First-principles data

Q: What does HSE06 hybrid DFT give for an O₂Si-back-bonded Si dangling bond near the SiO2/Si(001) interface of model 2 (0.9 Å into the amorphous SiO2 from interface 1, total charge 0, reaction: Si• + HCl → Si-Cl + H) (remark: one path at one site in one model; not checked against measurements)?
A: The initial-state energy on the reaction path, measured from the bare neutral dangling bond and isolated HCl is 0.06 eV, the energy change from the isolated neutral dangling bond and gaseous HCl to the final state is 0.29 eV and the energy of the separated products relative to the separated reactants is 0.27 eV.

Q: What does HSE06 hybrid DFT give for a Si dangling bond (backed by three Si) near the interface of SiO2 on Si0.75Ge0.25(001) strained to Si (0.8 Å into the Si0.75Ge0.25 from interface 2, total charge 0, reaction: Si• + HCl → Si-Cl + H) (remark: one path at one site in one model; the released atom ends up bonded, not free; not checked against measurements)?
A: The initial-state energy on the reaction path, measured from the bare neutral dangling bond and isolated HCl is 1.27 eV, the energy of the transition state with respect to the neutral dangling bond plus free HCl is 1.67 eV, the energy change from the isolated neutral dangling bond and gaseous HCl to the final state is 0.49 eV and the energy of the separated products relative to the separated reactants is 1.26 eV.

Task: estimate the LC-ωPBE result for •Si≡(Ge,O,Si) dangling bond near the interface of the HfO2/SiO2/Si0.75Ge0.25(001) stack with the Si0.75Ge0.25 strained to Si (0.6 Å into the Si0.75Ge0.25 from interface 1, the upper (001) face of Si0.75Ge0.25 against SiO2, total charge 0, reaction: Si• + HCl → Si-Cl + H) (remark: one path at one site in one model; the molecule starts bonded to another atom; the released atom ends up bonded, not free; an end point may not be fully relaxed; not checked against measurements).
Answer: initial-state energy on the reaction path, measured from the bare neutral dangling bond and isolated HCl -0.48 eV